v2-sregTM predicts that the (001) Ta3Al surface [Cmcm] (thickness t = 7.0 Å) has an E_vac − EF of 4.84 eV. PBEsol predicts that SrCa2YPt [P4/mmm] has a near-Fermi-level density of states (DOS, window half-width ≈ 0.4 eV) of 0.783 states/eV per atom. r2SCAN predicts that the (11-20) MgSn2As2 surface [R-3m] (thickness t = 6.1 Å) has an electron affinity (EA) of 3.81 eV. r²SCAN+D4 predicts that the (100) surface of BaAgInP2 [C2/m] (12.9 Å film) has an electron affinity (EA) of 3.09 eV. PET-OMAD-S (machine-learned potential) gives PbSn3Te4 [Cmmm] a G_Hill of 22.19 GPa, an E_Hill of 57.10 GPa, a VRH Poisson's ratio of 0.287, a speed of sound (longitudinal, polycrystalline) of 3.244 km/s, a speed of sound (shear waves, polycrystal) of 1.773 km/s and an elastic Debye temperature θD of 186.2 K. PBEsol gives the (100) surface of Co7Cu [Imm2] (3.7 Å film) a near-Fermi-level density of states (DOS, window half-width ≈ 0.2 eV) of 1.144 states/eV per atom and a largest local magnetic moment (spin contribution) of 1.949 Bohr magnetons. r2SCAN predicts that Ni substituting for Cr (Ni(Cr)) in MAX-phase Cr2GaN (1/16 substitution) has a near-Fermi-level density of states (DOS, window half-width ≈ 0.4 eV) of 0.460 states/eV per atom, a spin polarization near the Fermi level of 14.86 %, a net spin magnetisation per cell of 34.28 Bohr magnetons and a largest local magnetic moment (spin contribution) of 2.282 Bohr magnetons. r²SCAN+D3(BJ) predicts that AuSnSb2 [I-42d] has a near-Fermi-level density of states (DOS, window half-width ≈ 0.2 eV) of 0.492 states/eV per atom. PBEsol gives the (100) surface of WRhPt [Imm2] (4.1 Å film) an E_vac − EF of 4.74 eV. PBEsol gives a neutral Rh vacancy (4-fold site) in Rh5PdSe8 [I-4m2] (28-atom cell, from the pure elements) a formation energy E_f of 0.61 eV. WC predicts that the (001) TaW3Mo8 surface [Immm] (thickness t = 4.7 Å) (remark: doubtful) has a near-Fermi-level density of states (DOS, window half-width ≈ 0.2 eV) of 1.896 states/eV per atom. CHGNet 0.3.0 (machine-learned potential) predicts that NiPt [I41/amd] has a volume per atom of 13.4 Å³ per atom. HSE06 predicts that the (110) ordered W0.5Mo0.5Pt2 surface [P4/mmm] (thickness t = 3.9 Å) has an E_vac − EF of 4.99 eV. PBEsol predicts that a neutral Pb-on-Ba antisite defect (Pb(Ba)) (site 1 of 2) in Ba3Ti2PbO9 [Amm2] (30-atom host supercell, chemical potentials taken from the elemental phases) has a formation energy E_f of 4.19 eV. EAM (force field) gives NiAu2 [I4/mmm] (remark: without LO-TO splitting) a highest-frequency Γ mode without LO–TO splitting of 193 cm-1. HISS gives LiNbO2 [P63/mmc] a calculated largest Eg near the Fermi energy of 2.744 eV and a calculated E_LUMO − E_HOMO of 2.744 eV.